{"compound": "Mg₃Y₄Co₂", "space_group": "P2/m", "system": "+1.5% uniaxial strain along [100]", "method": "LDA", "density of states within about 0.2 eV of the Fermi level [states/eV per atom]": 0.885}
{"compound": "TaRuCuPt", "space_group": "Pmmm", "method": "r²SCAN", "density of states within about 0.2 eV of the Fermi level [states/eV per atom]": 0.188, "mean Fermi velocity [10⁵ m/s]": 5.184}